Q: What does r²SCAN+D3(BJ) give for the (100) surface of Cd3Hg2S4Se in I-4m2 (8.3 Å film)?
A: The electron affinity is 4.51 eV.

Q: What does PBEsol give for a (11-20)-oriented ordered Cd0.75Hg0.25Te surface in P3m1, #156 (t_film = 6.9 Å)?
A: The electron affinity is 3.77 eV.

Task: estimate the r2SCAN result for a (001)-oriented BaSnF6 surface in Fm-3m, #225 (t_film = 13.6 Å).
Answer: electron affinity 3.01 eV

Q: What does LDA give for a (100)-oriented ordered Cd0.2Zn0.8S0.2Se0.8 surface in I-4m2, #119 (t_film = 6.0 Å)?
A: The electron affinity is 4.06 eV.

Q: What does r2SCAN give for a (010)-oriented VNbO4 surface in C2/c, #15 (t_film = 10.0 Å) (remark: doubtful: the cell isn't fully relaxed)?
A: The electron affinity is 5.04 eV.

Q: What does LDA give for a (11-20)-oriented Na2SrO2 surface in P-3m1, #164 (t_film = 11.2 Å)?
A: The electron affinity is 1.52 eV.

Q: What does r²SCAN+D3(BJ)-ATM give for a sheet of ordered Hf0.6Zr0.4Se2 in C2/m, #12 (1-layer-thick film)?
A: The electron affinity is 5.05 eV.

Q: What does r2SCAN give for a (110)-oriented Ag2O3 surface in Fdd2, #43 (t_film = 12.1 Å)?
A: The electron affinity is 6.13 eV.

Q: What does optB86b-vdW give for the (010) surface of SiGe2N4 in P21/m (4.5 Å film)?
A: The electron affinity is 5.58 eV.

Task: estimate the LDA result for a (010)-oriented Mg2C3 surface in C2/m, #12 (t_film = 7.0 Å).
Answer: electron affinity 2.91 eV

Task: estimate the LDA result for a (100)-oriented BeZnS2 surface in Pna21, #33 (t_film = 9.3 Å).
Answer: electron affinity 3.39 eV

Task: estimate the HISS+SOC result for a sheet of PbZnTe2 in P3m1, #156 (2 ML) (remark: doubtful).
Answer: electron affinity 4.22 eV

Q: What does HSE12s give for a (100)-oriented Mg2AgAlS4 surface in I-42m, #121 (t_film = 11.3 Å)?
A: The electron affinity is 4.44 eV.

Q: What does r²SCAN+D3(BJ)-ATM give for a Se atom occupying a Br lattice site in a sheet of ScBr3 (Se doping level: 16.7%)?
A: The electron affinity is 6.03 eV.

Q: What does LDA give for a (010)-oriented ordered In0.25Al0.75As0.25Sb0.75 surface in Cm, #8 (t_film = 4.3 Å)?
A: The electron affinity is 3.84 eV.

Task: estimate the HSE06 result for a (110)-oriented MnGa2O4 surface in C2/m, #12 (t_film = 5.7 Å) (remark: not the ground state).
Answer: electron affinity 3.44 eV

Q: What does GAM give for a (110)-oriented Al2CO surface in I-42d, #122 (t_film = 4.7 Å)?
A: The electron affinity is 4.03 eV.

Q: What does LDA give for a sheet of SiSbTe3 in R-3, #148 (4 ML)?
A: The electron affinity is 4.40 eV.

Q: What does PBEsol give for a (010)-oriented Rb2PdO2 surface in Cmc21, #36 (t_film = 11.2 Å)?
A: The electron affinity is 1.59 eV.

Task: estimate the r²SCAN+rVV10 result for a sheet of AlIn2Se3 in P1, #1 (2 ML).
Answer: electron affinity 3.98 eV

Q: What does PBEsol give for a (10-10)-oriented MnHfF6 surface in R-3, #148 (t_film = 6.7 Å)?
A: The electron affinity is 3.99 eV.

Task: estimate the HSE06 result for neutral Sb on the Te site (3-fold site) in a sheet of ordered BiSbSe1.5Te1.5 (20 atoms per supercell) (remark: doubtful).
Answer: electron affinity 5.07 eV

Task: estimate the HSE06 result for the (11-20) surface of ScBN2 in P3m1 (4.6 Å film).
Answer: electron affinity 1.51 eV

Task: estimate the r2SCAN result for the (101) surface of RbCaCl3 in P4/mbm (6.5 Å film).
Answer: electron affinity 0.96 eV

Q: What does HISS+SOC give for the (001) surface of BaCuBSe3 in C2/m (21.2 Å film)?
A: The electron affinity is 3.08 eV.

Q: What does PBEsol give for a (100)-oriented HgS surface in P42/mnm, #136 (t_film = 14.3 Å)?
A: The electron affinity is 5.27 eV.

Task: estimate the optB88-vdW result for a (001)-oriented ordered Cs0.2Rb0.8I surface in Immm, #71 (t_film = 13.0 Å).
Answer: electron affinity 2.08 eV

Q: What does HSE06 give for a (111)-oriented Cs2CeI6 surface in Fm-3m, #225 (t_film = 20.3 Å)?
A: The electron affinity is 4.47 eV.

Task: estimate the LDA result for the neutral Se vacancy (next to 2 Hf and 1 Sn) in a sheet of HfSn2S2Se4 (27 atoms per supercell).
Answer: electron affinity 5.57 eV

Task: estimate the r2SCAN result for a (11-20)-oriented LaCu2InO4 surface in P-3m1, #164 (t_film = 5.4 Å).
Answer: electron affinity 3.39 eV

Task: estimate the HISS result for a (100)-oriented K2MnI5 surface in I4mm, #107 (t_film = 8.3 Å).
Answer: electron affinity 5.89 eV

Q: What does HSE06 give for the (11-20) surface of FrLuS2 in R-3m (4.0 Å film)?
A: The electron affinity is 1.82 eV.